Calculated properties

Task: estimate the HSE06 hybrid DFT result for vacant O site in amorphous InGaZnO4 (mean over 5 sites with 1 In + 3 Zn around the O site) (remark: a learned potential made the glass; not checked against measurements; the RPA puts such levels lower in energy; some of its traps are shallow in r2SCAN, and may ionise in a larger cell).
Answer: transition level ε(2+/0) measured down from the CBM -0.14 eV, depth of the ε(+2/0) transition level below the CBM, after any downhill hop at each charge -0.20 eV and +2/0 thermodynamic charge-state transition level below the conduction band minimum, one site for both charges -0.07 eV